Calculated properties

crystal; space group; system; method; remark; density of electronic states g(E) within roughly 0.2 eV on either side of the Fermi level [states/eV per atom]; spin polarization near EF [%]
tetragonal GdPd2P2 (gadolinium palladium phosphide); I4/mmm; (100) surface, 8.2 Å film; DFT (r2SCAN); doubtful; 0.425; 23.48